{"formula": "aluminum silicon hafnium oxide glass (Si/(Al+Si+Hf) = 0.09, Hf/(Al+Si+Hf) = 0.06)", "xc": "r2SCAN with HSE06's shift", "remark": "a learned potential made the glass", "theoretical E_Tauc [eV]": 5.96, "n at 633 nm": 1.694}
{"formula": "Si-Al-O-N glass (cation ratio Si:Al = 94:6, N/(N+O) = 0.83)", "xc": "r2SCAN with HSE06's shift", "remark": "a learned potential made the glass", "theoretical E_Tauc [eV]": 4.80, "n at 633 nm": 1.974}
{"formula": "AlBSiKOx glass (Al:B:Si:K = 39:32:18:11)", "xc": "r2SCAN with HSE06's shift", "remark": "a learned potential made the glass", "theoretical E_Tauc [eV]": 6.62, "n at 633 nm": 1.521}
{"formula": "La-Hf-Zr-O-N glass (cation ratio La:Hf:Zr = 72:23:5, N/(N+O) = 0.23)", "xc": "r2SCAN with HSE06's shift", "remark": "a learned potential made the glass", "theoretical E_Tauc [eV]": 3.42, "n at 633 nm": 2.234}
{"formula": "SiBGeOx glass (Si:B:Ge = 72:23:5)", "xc": "r2SCAN with HSE06's shift", "remark": "a learned potential made the glass", "theoretical E_Tauc [eV]": 7.05, "n at 633 nm": 1.483}
{"formula": "silicon germanium phosphorus oxide glass (Ge/(Si+Ge+P) = 0.14, P/(Si+Ge+P) = 0.06)", "xc": "r2SCAN with HSE06's shift", "remark": "a learned potential made the glass", "theoretical E_Tauc [eV]": 6.33, "n at 633 nm": 1.483}
{"formula": "ScTaOx glass (Sc:Ta = 50:50)", "xc": "r2SCAN with HSE06's shift", "remark": "a learned potential made the glass", "theoretical E_Tauc [eV]": 4.90, "n at 633 nm": 2.142}
{"formula": "HfTiAlOx glass (Hf:Ti:Al = 51:32:17)", "xc": "r2SCAN with HSE06's shift", "remark": "a learned potential made the glass", "theoretical E_Tauc [eV]": 4.38, "n at 633 nm": 2.138}
{"formula": "As–Te–Se glass (37 at.% As, 40 at.% Te and 23 at.% Se)", "xc": "r2SCAN with HSE06's shift", "remark": "a learned potential made the glass; this method failed a lab check: Tauc gap, between like materials", "theoretical E_Tauc [eV]": 0.926}
{"formula": "As–Te–Se glass (47 at.% As, 37 at.% Te and 16 at.% Se)", "xc": "r2SCAN with HSE06's shift", "remark": "a learned potential made the glass; this method failed a lab check: Tauc gap, between like materials", "theoretical E_Tauc [eV]": 0.812}
{"formula": "Si-Al-Hf-O-N glass (cation ratio Si:Al:Hf = 40:31:29, N/(N+O) = 0.26)", "xc": "r2SCAN with HSE06's shift", "remark": "a learned potential made the glass", "theoretical E_Tauc [eV]": 4.49, "n at 633 nm": 1.851}
{"formula": "Al-Zr-O-N glass (cation ratio Al:Zr = 64:36, N/(N+O) = 0.46)", "xc": "r2SCAN with HSE06's shift", "remark": "a learned potential made the glass", "theoretical E_Tauc [eV]": 3.64, "n at 633 nm": 2.166}
{"formula": "amorphous Hf76Si24 oxide", "xc": "r2SCAN with HSE06's shift", "remark": "a learned potential made the glass", "theoretical E_Tauc [eV]": 5.71, "n at 633 nm": 1.950}
{"formula": "amorphous Ge16Se62Te22", "xc": "r2SCAN with HSE06's shift", "remark": "a learned potential made the glass; this method failed a lab check: Tauc gap, between like materials", "theoretical E_Tauc [eV]": 1.28}
{"formula": "HfSiSrOx glass (Hf:Si:Sr = 70:24:6)", "xc": "r2SCAN with HSE06's shift", "remark": "a learned potential made the glass", "theoretical E_Tauc [eV]": 5.74, "n at 633 nm": 1.928}
{"formula": "AlSiMgOx glass (Al:Si:Mg = 53:35:12)", "xc": "r2SCAN with HSE06's shift", "remark": "a learned potential made the glass", "theoretical E_Tauc [eV]": 6.00, "n at 633 nm": 1.604}
{"formula": "amorphous Hf79La13Y8 oxide", "xc": "r2SCAN with HSE06's shift", "remark": "a learned potential made the glass", "theoretical E_Tauc [eV]": 5.46, "n at 633 nm": 2.079}
{"formula": "TaAlOx glass (Ta:Al = 70:30)", "xc": "r2SCAN with HSE06's shift", "remark": "a learned potential made the glass", "theoretical E_Tauc [eV]": 4.84, "n at 633 nm": 1.957}
{"formula": "Ge–Te–Se glass (50 at.% Ge, 21 at.% Te and 29 at.% Se)", "xc": "r2SCAN with HSE06's shift", "remark": "a learned potential made the glass; this method failed a lab check: Tauc gap, between like materials", "theoretical E_Tauc [eV]": 0.451}
{"formula": "Si-Al-Mg-B-O-N glass (cation ratio Si:Al:Mg:B = 35:26:23:16, N/(N+O) = 0.47)", "xc": "r2SCAN with HSE06's shift", "remark": "a learned potential made the glass", "theoretical E_Tauc [eV]": 5.06, "n at 633 nm": 1.783}
{"formula": "InSnZnWOx glass (In:Sn:Zn:W = 40:23:23:14)", "xc": "r2SCAN with HSE06's shift", "remark": "a learned potential made the glass", "theoretical E_Tauc [eV]": 2.98, "n at 633 nm": 2.057}
{"formula": "amorphous B40Na30Si30 oxide", "xc": "r2SCAN with HSE06's shift", "remark": "a learned potential made the glass", "theoretical E_Tauc [eV]": 6.60, "n at 633 nm": 1.484}
{"formula": "NbLaHfOx glass (Nb:La:Hf = 46:35:19)", "xc": "r2SCAN with HSE06's shift", "remark": "a learned potential made the glass", "theoretical E_Tauc [eV]": 4.41, "n at 633 nm": 2.136}
{"formula": "As–Sb–P–Se glass (50 at.% As, 5 at.% Sb, 7 at.% P and 38 at.% Se)", "xc": "r2SCAN with HSE06's shift", "remark": "a learned potential made the glass; this method failed a lab check: Tauc gap, between like materials", "theoretical E_Tauc [eV]": 1.08}
{"formula": "amorphous Ti91Al9 oxide", "xc": "r2SCAN with HSE06's shift", "remark": "a learned potential made the glass", "theoretical E_Tauc [eV]": 3.97, "n at 633 nm": 2.413}
{"formula": "TaTiNbOx glass (Ta:Ti:Nb = 40:39:21)", "xc": "r2SCAN with HSE06's shift", "remark": "a learned potential made the glass", "theoretical E_Tauc [eV]": 4.29, "n at 633 nm": 2.226}
{"formula": "amorphous Hf58La42 oxynitride with 10% N", "xc": "r2SCAN with HSE06's shift", "remark": "a learned potential made the glass", "theoretical E_Tauc [eV]": 4.27, "n at 633 nm": 2.129}
{"formula": "Ge–Si–Te–Se glass (5 at.% Ge, 6 at.% Si, 10 at.% Te and 79 at.% Se)", "xc": "r2SCAN with HSE06's shift", "remark": "a learned potential made the glass; this method failed a lab check: Tauc gap, between like materials", "theoretical E_Tauc [eV]": 1.35}
{"formula": "HfSiTiAlOx glass (Hf:Si:Ti:Al = 72:13:8:7)", "xc": "r2SCAN with HSE06's shift", "remark": "a learned potential made the glass", "theoretical E_Tauc [eV]": 4.45, "n at 633 nm": 2.008}
{"formula": "Ge–As–Te glass (20 at.% Ge, 16 at.% As and 64 at.% Te)", "xc": "r2SCAN with HSE06's shift", "remark": "a learned potential made the glass; this method failed a lab check: Tauc gap, between like materials", "theoretical E_Tauc [eV]": 0.538}
{"formula": "Ga–Sb–Te–Se glass (17 at.% Ga, 37 at.% Sb, 40 at.% Te and 6 at.% Se)", "xc": "r2SCAN with HSE06's shift", "remark": "a learned potential made the glass; this method failed a lab check: Tauc gap, between like materials", "theoretical E_Tauc [eV]": 0.593}
{"formula": "As–Sb–Se–S glass (35 at.% As, 25 at.% Sb, 16 at.% Se and 24 at.% S)", "xc": "r2SCAN with HSE06's shift", "remark": "a learned potential made the glass; this method failed a lab check: Tauc gap, between like materials", "theoretical E_Tauc [eV]": 1.20}